[r2SCAN on HSE06 geometries] wurtzite AlN (P63mc), Sb_N center, charge +2, spin 1, about Cs symmetry, nucleus: Al with 3 N at 1.83 to 1.86 Å and 1 Sb at 2.48 Å, 2.48 Å from the atom with the most spin, mean of 2 alike (remark: the isotropic part lacks core polarization): ²⁷Al isotropic hyperfine coupling constant = 2.22 MHz, b(²⁷Al) = (A∥ − A_iso)/2 = 5.54 MHz
[DD-PBE0 on HSE06 geometries] sapphire (Al2O3), nearest-neighbor Zr_Al–Si_Al pair, charge +1, spin 1/2, about C1 symmetry, nucleus: Al with 6 O at 1.84 to 1.98 Å, 3.66 Å from the atom with the most spin (remark: this charge is never the stable one; the isotropic part lacks core polarization): ²⁷Al isotropic hyperfine coupling constant = 10.2 MHz, b(²⁷Al) = (A∥ − A_iso)/2 = 0.74 MHz